According to r²SCAN+rVV10 with HSE06 band edges, I-42d ZnSiAs2(110) on I4mm Pb2ZrTiO6(100) [perovskite (110)] has a band offset VBM(film) − VBM(substrate) of 2.41 eV.